PBEsol predicts that BaH2 [Pnma] (remark: without LO-TO splitting) has a top optical phonon of 969 cm⁻¹. LDA predicts that cubic Na2InPb [F-43m] (remark: without LO-TO splitting) has a top optical phonon of 161 cm⁻¹. r2SCAN gives TaCr2Mn [F-43m] (-1.2% biaxial strain in the (111) plane) (remark: without LO-TO splitting) a top optical phonon of 299 cm⁻¹. r2SCAN predicts that rhombohedral In4AlN2As3 [R3m] (remark: without LO-TO splitting) has a top optical phonon of 537 cm⁻¹.